gaseous CrCp(CO)2(NO)⁻, doublet, anion of: dicarbonyl(cyclopentadienyl)(nitrosyl)chromium by ωB97X-D3(BJ) → Hirshfeld spin density on each carbonyl ligand 0.00, stockholder spin population of the nitrosyl ligand 1.18